crystal; symmetry; case; theory; remark; γ_surf [J m⁻²]
(110)-oriented Ba24BeHf5O36 surface; P-1; -; DFT (r2SCAN); -; 0.66
(011)-oriented Ag2GeTeS2 surface; Imm2; -; r2SCAN+rVV10; -; 0.38
(01-15)-oriented NdPa4O10 surface; R-3m; -; DFT (r2SCAN); -; 0.86
Ca3Sc2Sn3; P63/mcm; (10-12) surface; DFT (r2SCAN); -; 0.79
(10-14)-oriented Sc2AsS surface; R-3m; -; DFT (r2SCAN); -; 0.66
NbNi6Si; Pm-3m; (110) surface, no spin; DFT-PBEsol; -; 2.64
(0001)-oriented KSc6Zr2N9 surface; P-3m1; -; DFT (r2SCAN); may be polar; 2.19
BaLa2ZnO5; I4/mcm; (101) surface; DFT (r2SCAN); -; 1.04